First-principles data

HSE06 gives rhombohedral LuMoN3 in No. 161 a calculated smallest direct band-gap energy E_g,dir of 2.37 eV. HSE06+D3 predicts that tetragonal RaCdSiTe4 in No. 82 has a volume per atom of 34.8 A^3/atom. HSE06 gives monoclinic ThO(CN2) in No. 12 a calculated smallest direct band-gap energy E_g,dir of 3.93 eV. r²SCAN predicts that orthorhombic CsSnF3 (cesium trifluorostannate) in No. 62 has a ΔH_f of -2.70 eV/atom. GGA-PBEsol predicts that Cr2N in P-3m1 has a largest local moment of 0.96 Bohr magnetons, a saturation magnetization of 0.00 T, a magnitude of the spin polarisation P at the Fermi energy of 0.0 % and a magnetic energy difference ΔE = E_other − E_FM (lowest-energy other order) of -8 meV per magnetic atom. r²SCAN predicts that hexagonal Rh2Pt7B in No. 194 has a volume per atom of 14.2 A^3/atom. r2SCAN+rVV10 gives orthorhombic CsMgAlSe3 in No. 63 a density ρ of 4.13 g/cm3, a formation energy with respect to competing phases of 28 meV per atom and a cohesive energy E_c of 3.80 eV/atom. GGA-PBE gives orthorhombic Mn(OH)2 (manganous hydroxide) in No. 19 a ΔH_f of -1.14 eV/atom. When Mn(OH)2 (P-3m1) is measured, the formation enthalpy is -695 kJ/mol (298 K).